compound, symmetry, functional, result
SrNiSn2, Cmcm, r2SCAN+rVV10, density 6.64 g/cm^3; ΔE vs. competing phases -9 meV atom⁻¹; cohesive energy 3.99 eV atom⁻¹; electronic DOS g(E_F) 0.47 per eV per atom
O3-type NaCrO₂, -, r2SCAN+U, density 4.37 g/cm^3; ΔE vs. competing phases -162 meV atom⁻¹